Computed values

1. O dangling bond (backed by two Hf) with Cl in place of the O near the interface of amorphous HfO2 on monolayer WSe2, 1.5 Å into the amorphous HfO2 from interface 1: HISS (remark: one site in one model; shallow levels aren't counted) stable charge across the gap of monolayer WSe2 0.00 e